Calculated properties

Compound & Symmetry & System & Method & Remark & Result \\
\hline
an extra Ta atom in amorphous Si3N4 & - & charge +1, mean over cells' lowest sites & r²SCAN & this method missed its lab check; a learned potential made the glass; the guest binds to a flaw of the glass in some cells & NN distance around Ta 1.98 Å \\
Ag & Fm$\bar{3}$m, no. 225 & Ta on Ag's site at the 1/2⟨110⟩ edge dislocation, Burgers vector 1/2⟨110⟩, line along ⟨112⟩, glide plane (111), one defect per 9.9 Å of line & GGA-PBEsol & - & nearest-neighbor distance of Ta in the bulk 2.85 Å; Löwdin charge of Ta in the bulk -0.30 e \\
Ni & Fm$\bar{3}$m, no. 225 & Ta on Ni's site at the 1/2⟨110⟩ edge dislocation, Burgers vector 1/2⟨110⟩, line along ⟨112⟩, glide plane (111), one defect per 8.7 Å of line & RPBE & - & distance between Ta and its closest neighboring atom at the core 2.49 Å; Löwdin Q(Ta), core site -0.11 e; Hirshfeld-projected atomic moment of tantalum at the dislocation core 0.20 Bohr magnetons; distance of the lowest-energy site from the dislocation core centre 2.9 Å; excess Voronoi volume of its most stable site in the clean dislocation core 6.3 % \\